Simulation summary

Sn<sub>3</sub>Ge<sub>3</sub>N<sub>8</sub> in R-3m, Ge-site Cr (4-fold site), 1 out of 6 | DFT-PBEsol | maximum local spin moment 1.753 Bohr magnetons
Hf2ZrS6 in P-31m, sheet, 2 layers | HSE06@PBE | ionization energy 6.88 eV